DFT results

r2SCAN meta-GGA gives an extra Ti atom in hydrogenated amorphous silicon carbonitride (SiCN:H) with 39% H (charge 0, mean over cells' lowest sites) (remark: the glass is a bond-switching model) a QTAIM charge of Ti of 1.79 e and a M_tot of 0.5 Bohr magnetons.